First-principles data

## NaIrS2 in P-3m1
PET-MAD-S 1.6+D3(BJ) (machine-learned potential) results
formation energy: -0.93 eV/atom